Simulation summary

Q: What does r²SCAN+SOC give for Ca substituting for Sr (site 2 of 2) in Ba3Sr4O7 (space group Immm) (1 in 8)?
A: The substitution energy is 0.00 eV.

Q: What does DFT (PBEsol) give for a Hf dopant on a Sn site (HfSn) in LiNbO3-type ZnSnO3 (space group R3c) (1 in 8)?
A: The substitution energy is -5.20 eV.